Simulation summary

crystal	system	functional	remark	r(Pt-H) [angstrom]	d_min(Pt–Pt) [angstrom]	Pt-Pt bond length (max) [angstrom]
bare (111)-oriented platinum surface	surface Pt atom (bonded to H and 9 Pt; level with the adsorbate-free surface's top heavy atom; one of 4 alike) beside reacted SiH2Cl2 (split into Cl2Si (on Pt) and 2 × H (on Pt)), at a coverage of 0.94/nm²	r²SCAN+rVV10	other products may be lower	1.86	2.73	2.86